| crystal | space group | system | theory | remark | highest Γ-point phonon frequency [cm-1] |
|---|---|---|---|---|---|
| tetragonal SbGaAl₂N₄ | No. 111 | - | PET-OMAD-S (machine-learned potential) | without LO-TO splitting | 576 |
| In3GaSe3S | - | sheet, +0.75% biaxial strain in its plane | DFT-PBEsol | without LO-TO splitting | 294 |
| cubic Sr₂TiLaO₆ | No. 225 | - | MACE-MPA-0 (machine-learned potential) | without LO-TO splitting | 717 |
| NiHg4 | Im-3m | at 4.5 GPa | DFT-PBEsol | without LO-TO splitting | 249 |
| InGaSb2 | P3m1 | -3% biaxial strain in the (10-10) plane | DFT (LDA) | without LO-TO splitting | 219 |
| W2GeSi3 | Cmmm | -3% uniaxial strain along [100] | DFT-PBEsol | without LO-TO splitting | 444 |
| cubic GdPtHgCd | No. 216 | - | DFT-PBE | without LO-TO splitting | 116 |
| cubic ordered InSb₀.₂₅P₀.₇₅ | No. 215 | - | PET-OMat-S (machine-learned potential) | without LO-TO splitting | 283 |